Computed values

Q: What does HSE06+D3 give for Sc2TeS2 (Immm, no. 71)?
A: The net magnetization is 0.0 Bohr magnetons per atom.

Q: What does r2SCAN give for VCs3O4 (Pnma, no. 62)?
A: The net magnetization is 0.0 Bohr magnetons per atom.

Task: estimate the r2SCAN+rVV10 result for CrSbSe4 (C2/m, no. 12) (remark: the magnetic order is undecided).
Answer: net magnetization 0.5 Bohr magnetons per atom

Task: estimate the r2SCAN+U result for Ni2La3O7 (P2_1/m, no. 11).
Answer: net magnetization 0.0 Bohr magnetons per atom

Task: estimate the r2SCAN+U result for K2CuOsO6 (I4/mmm).
Answer: net magnetization 0.0 Bohr magnetons per atom

Q: What does r2SCAN give for InY3C2 (Cmcm, no. 63)?
A: The net magnetization is 0.0 Bohr magnetons per atom.

Task: estimate the r2SCAN result for Na3Mg6AlP6O24 (R-3c, no. 167).
Answer: net magnetization 0.0 Bohr magnetons per atom

Task: estimate the r2SCAN+rVV10 result for TlSbTeO6 (Imma, no. 74).
Answer: net magnetization 0.0 Bohr magnetons per atom

Task: estimate the r2SCAN result for PbBa (Cmcm, no. 63).
Answer: net magnetization 0.0 Bohr magnetons per atom

Task: estimate the r2SCAN result for Sn4AlGaRb2 (I-42d, no. 122).
Answer: net magnetization 0.0 Bohr magnetons per atom

Q: What does r2SCAN give for Al2Zr2GeO12B2 (C2, no. 5)?
A: The net magnetization is 0.0 Bohr magnetons per atom.

Q: What does r2SCAN give for Sr8Ni7H24 (P-3m1)?
A: The net magnetization is 0.0 Bohr magnetons per atom.

Task: estimate the r2SCAN+rVV10 result for TiScH4 (R-3m, no. 166).
Answer: net magnetization 0.0 Bohr magnetons per atom

Task: estimate the r2SCAN result for Na5Sb (Pmmn).
Answer: net magnetization 0.0 Bohr magnetons per atom

Task: estimate the HSE06 result for ilmenite-type VCuO3 (R-3, no. 148).
Answer: net magnetization 0.0 Bohr magnetons per atom

Task: estimate the r2SCAN+rVV10 result for CsSbTeSe3 (P-1, no. 2).
Answer: net magnetization 0.0 Bohr magnetons per atom

Task: estimate the r2SCAN+U result for TiLi2O3 (Imm2, no. 44).
Answer: net magnetization 0.0 Bohr magnetons per atom

Task: estimate the r2SCAN result for Ti4SiN3 (R-3m).
Answer: net magnetization 0.0 Bohr magnetons per atom

Q: What does r2SCAN+rVV10 give for SrKP (P4/nmm, no. 129)?
A: The net magnetization is 0.0 Bohr magnetons per atom.

Q: What does HSE06 give for Tl2ZnSiTe4 (I-42m)?
A: The net magnetization is 0.0 Bohr magnetons per atom.

Q: What does r2SCAN+U give for Ca2CuNi2V3O12 (Iba2) (remark: the magnetic order is undecided)?
A: The net magnetization is 0.0 Bohr magnetons per atom.

Q: What does r2SCAN+U give for AlMn2Na5F12 (P2_1/c, no. 14)?
A: The net magnetization is 0.0 Bohr magnetons per atom.

Q: What does r2SCAN give for SiO2 (Fdd2)?
A: The net magnetization is 0.0 Bohr magnetons per atom.

Task: estimate the r2SCAN result for Zr7Sr2O16 (P-31m, no. 162).
Answer: net magnetization 0.0 Bohr magnetons per atom